First-principles data

TiGe, (001) thin film, roughly 9 angstroms thick by optB86b-vdW -> density of states N(E) averaged over approximately EF ± 0.2 eV 0.508 states/eV per atom
Cu2ZrSe3 in P21/m by mBEEF -> effective mass of electrons 0.61 m_0
Cs₄RhO₄ (010) in C2/m, thickness t = 13.2 Å by HISS -> ionization potential (IP) 5.01 eV
Al₂SbBi (110) in I4̄2d, thickness t = 13.3 Å by GGA-PBEsol -> ionization potential (IP) 4.57 eV
Cu2CoSnSe4 in I-42m, Bi substituting for Sn, 1 in 4 by N12 (remark: doubtful: the moment doesn't fit the electron count, so bands are partly filled on this k-mesh) -> net spin magnetization integrated over the cell 0.676 Bohr magnetons, largest atomic spin magnetic moment 1.806 Bohr magnetons
MgCd₃HgTe₅ (010) in Cm, thickness t = 6.9 Å by WC -> electron affinity 3.76 eV
Ta3Ti2V2C7 in R-3m by r²SCAN-L -> density of states N(E) averaged over approximately EF ± 0.4 eV 0.366 states/eV per atom
Au₂AgIn₂Sn in P4̄m2 by r²SCAN -> density of states N(E) averaged over approximately EF ± 0.4 eV 0.344 states/eV per atom
Ti₂CoPdGe₂ in Amm2, Ir substituting for Co (next to 4 Ge, 2 Pd and 6 Ti), 1-in-6 replacement by r²SCAN -> a 7.431 Å, lattice constant b 11.13 Å, unit cell dimension c 6.440 Å, average distance from the dopant site to its 12 nearest neighbors 2.777 Å, relative change in mean atomic volume 0.774 %
Pb₄CdSTe₄ (112̄0) in R3̄m, thickness t = 4.4 Å by r²SCAN+rVV10 -> computed direct band gap 1.631 eV
Sr2CoAuN in P4/mmm by DFT-LDA -> density of states N(E) averaged over approximately EF ± 0.4 eV 0.459 states/eV per atom
KNa₂Sb in Fm3̄m by HISS -> computed band-gap energy 1.83 eV; vs expt.: band gap 1.0 eV (cubic, p-type photocathode)